{"compound": "N on O's site in amorphous In-Ga-Zn oxide (In:Ga:Zn = 1:3:2)", "system": "Fermi level at the conduction band minimum, against ½N2 and ½O2", "method": "r2SCAN meta-GGA", "remark": "a learned potential made the glass; not checked against measurements, and a related check on crystals missed; a single hole may be bound too weakly", "SD of E_form over sites (charge state 0) [eV]": 0.20}
{"compound": "host Ga-O bond close to the interface of an amorphous HfO2 film on amorphous InGaZn4O7", "system": "2.1 Å into the amorphous InGaZn4O7 from interface 1, total charge 0, reaction: Ga-O + H2 → Ga-H + H-O", "method": "r2SCAN meta-GGA", "remark": "one path at one site in one model; the products have a lower arrangement; not checked against measurements", "reverse reaction barrier [eV]": 0.32, "reaction energy [eV]": -0.06}
{"compound": "gas-phase ligand exchange Ru(EtCp)2 + Al(CH3)3 → Ru(EtCp)(CH3) + Al(EtCp)(CH3)2", "method": "ωB97M-V//ωB97X-D3(BJ)", "remark": "not checked against measurements", "H(products) − H(reactants) at 298 K [kJ mol⁻¹]": 300.9, "ΔG_rxn (100 °C, 1 bar) [kJ mol⁻¹]": 286.8, "ΔG_rxn (200 °C, 1 bar) [kJ mol⁻¹]": 282.5, "ΔG_rxn (300 °C, 1 bar) [kJ mol⁻¹]": 278.0, "ΔG_rxn (400 °C, 1 bar) [kJ mol⁻¹]": 273.5}
{"compound": "OH-terminated amorphous HfO2 (6.7 OH nm⁻²)", "system": "inhibitor layer of HCOOH (bound by HCOOH + OH* → CHO2* + H2O), surface cell area 1.19 nm²", "method": "r2SCAN+rVV10", "remark": "this method missed its lab check on layers' densities and losses; one patch of a glass that a learned potential made", "mean reaction energy of the molecules added between 0 and 0.8 per nm² [eV]": -0.59, "mean reaction energy of the molecules added between 0.8 and 1.7 per nm² [eV]": -0.52, "mean reaction energy of the molecules added between 1.7 and 2.5 per nm² [eV]": -0.70, "mean reaction energy of the molecules added between 2.5 and 3.3 per nm² [eV]": -0.33, "mean reaction energy of the molecules added between 3.3 and 4.2 per nm² [eV]": -0.69, "mean reaction energy of the molecules added between 4.2 and 5 per nm² [eV]": -0.21}
{"compound": "corundum (Al2O3)", "system": "V_Al-H_i complex, charge -2, C1 symmetry, local vibrational mode: the 3rd highest of 3, a bend or wag of H across its bond to O", "method": "r2SCAN meta-GGA", "fraction of the mode's kinetic energy localized on the defect's H atom": 0.65, "mode kinetic energy fraction on O at 0.99 Å from the defect's H": 0.08, "kinetic energy distribution (KED) fraction for one oxygen atom in the vicinity of the defect": 0.05, "tilt of the defect H atom's oscillation direction away from the c-axis [deg]": 44}
{"compound": "Br atom transfer from adsorbed SiBr2 to the Si-terminated (112) surface of tetragonal MoSi2, leaving SiBr*", "method": "RPBE//rev-vdW-DF2", "transition-state energy relative to the adsorbed reactant [eV]": 0.17, "apparent activation energy relative to the gas-phase reactant [eV]": -1.24}
{"compound": "bare C54-TiSi2(001)", "system": "F atom (bonded to Mo, and to Si of the surface) of intact adsorbed MoF6, coverage 0.64 per nm²", "method": "r2SCAN ΔSCF on r2SCAN+rVV10 geometries", "remark": "its lab check passed, but had no case like this; the thin slab distorts; the surface is metastable, as it has a lower form; partly dissociated, with a bond stretched by over 18%; at best metastable, as a reacted form is lower; a bond of the surface opens", "F 1s core-electron binding energy (CEBE) from E_F on a scale anchored to one measured line [eV]": 685.10}
{"compound": "α-cristobalite SiO2(101) with 4.9 single silanols per nm²", "system": "reaction O-HfCl3* + H2S → O-HfCl2(SH)* + HCl (co-reactant's ligand exchange; following O-H* + HfCl4 → O-HfCl3* + HCl; the grafted Hf is bonded to one O and one OH of the surface), 1.63 nm² cell", "method": "r2SCAN+rVV10", "remark": "the saddle covers only part of the step; the saddle may be that of another motion", "lower bound on the size of the imaginary frequency along the reaction coordinate at the TS [cm-1]": 42}